Computed values

When tetragonal (P42/nmc) HfO2 with Y on 6.25% of the cation sites and compensating vacancies on 1.56% of the O sites (clamped to the polar phase's (001) plane at 0% biaxial strain, in its own lowest orientation, one quasi-random Hf30Y2O63 cell) is calculated with r2SCAN+rVV10 (remark: the tetragonal cell is distorted, and is tetragonal only on average), the mean Bader charge of Y is 2.26 e, the mean Bader charge of Hf is 2.73 e and the mean Bader charge of O is -1.37 e.